Task: estimate the r2SCAN meta-GGA result for bromellite (BeO).
Answer: 1D u<sub>rms</sub>(Be) at 0 K 0.055 Å and 1D u<sub>rms</sub>(O) at 0 K 0.046 Å

Q: What does r2SCAN+rVV10 give for ordered Sr<sub>0.5</sub>Ca<sub>0.5</sub>P (space group P-62m, #189)?
A: The 1D u<sub>rms</sub>(Sr) at 0 K is 0.042 Å, the 1D u<sub>rms</sub>(Ca) at 0 K is 0.051 Å and the 1D u<sub>rms</sub>(P) at 0 K is 0.053 Å.